Calculated properties

## an isolated pair of neutral He and Nb atoms, lowest electronic state found, head-on collision, by centre-of-mass energy
scalar-relativistic LDA results
remark: not checked against measurements
internuclear separation at closest approach for E = 1 eV: 1.522 Å
internuclear separation at closest approach for E = 3 eV: 1.359 Å
internuclear separation at closest approach for E = 10 eV: 1.135 Å
internuclear separation at closest approach for E = 30 eV: 0.895 Å
internuclear separation at closest approach for E = 100 eV: 0.637 Å
internuclear separation at closest approach for E = 300 eV: 0.4414 Å

## Si(111):H with one H per top Si, etch step (*Si)3SiBr + Br(g) → (*Si)2SiBr2 + *Si• (Br• breaking the Si-Si back bond), surface area of 1.15 nm² per cell
r²SCAN+rVV10 results
remark: its electronic state is in doubt; the etchant has already bound at the start; the saddle may be that of another motion; without the halogen atom's spin-orbit coupling
ΔZPE‡ (separated reactants → TS): -0.02 eV